TlBr2Cl (Pnna) by r2SCAN+rVV10 -> net moment 0.00 μB/atom
OSr4Zn2 (P4/nmm) by r²SCAN -> net moment 0.00 μB/atom
KNa3Ba4B24Se4 (C2) by r²SCAN -> net moment 0.00 μB/atom
CrNiO2 (P2_1/m) by r²SCAN (remark: the magnetic order is undecided) -> net moment 0.00 μB/atom
RhSe4TlZn2 (P-3m1) by HSE06 -> net moment 0.00 μB/atom
AlBeGeN3 (P-42_1m) by HSEsol -> net moment 0.00 μB/atom
ReSi4Ta (P6_422) by r²SCAN -> net moment 0.00 μB/atom
HfFe2Be3 (P6/mmm) by r²SCAN -> net moment 0.00 μB/atom